DFT results

Si(100)-(2×1), with one NH2 and one H on each dimer, and every NH2 on the same side of the row versus amorphous SiO2 with 4.1 OH per nm², initial uptake of bis(cyclopentadienyl)ruthenium with no inhibitor, 10 Pa precursor partial pressure; transition-state theory on optB88-vdW//r2SCAN+rVV10 (no better than guessing on published processes) (remark: r2SCAN+rVV10 missed its lab check on sticking probabilities; first steps on ideal surfaces, not a film's selectivity; one patch of a glass that a learned potential made; the slab has a lower form; this approach missed its lab check on selectivity; uptake on nitrided Si may be too high); decimal logarithm of the uptake rate on nitridated Si relative to that on SiO<sub>2</sub> at 150 °C: -4.9; decimal logarithm of the uptake rate on nitridated Si relative to that on SiO<sub>2</sub> at 250 °C: -4.6; decimal logarithm of the uptake rate on nitridated Si relative to that on SiO<sub>2</sub> at 350 °C: -4.4